Simulation summary

At the r2SCAN+SOC level, Mg$_{3}$Ir$_{2}$RhIn$_{3}$ (space group P$\bar{6}$2m) shows a density of states within about 0.4 eV of the Fermi level of 0.404 states/eV per atom. At the LDA level, Pb substituting for Ga in GaAl5 (space group P-3m1) (1 in 4) shows a density of states within about 0.4 eV of the Fermi level of 0.422 states/eV per atom.